DFT (r2SCAN) predicts that AuTe2Cl [No. 63] (r2SCAN cell and atomic positions, with b > c > a) (remark: without dispersion, so weakly bound layers or chains may lie too far apart; its Fermi surface is small, so slight doping could change this greatly) has a ballistic conductance per area (across the (001) plane) of 0.0367 ×10¹⁵ S/m², a ballistic conductance per area (across the (100) plane) of 0.0467 ×10¹⁵ S/m², a ballistic conductance per area (across the (010) plane) of 0.00532 ×10¹⁵ S/m², a ballistic conductance per area (across the (110) plane) of 0.0444 ×10¹⁵ S/m², a ballistic conductance per area (across the (101) plane) of 0.0474 ×10¹⁵ S/m² and a ballistic conductance per area (across the (011) plane) of 0.0299 ×10¹⁵ S/m².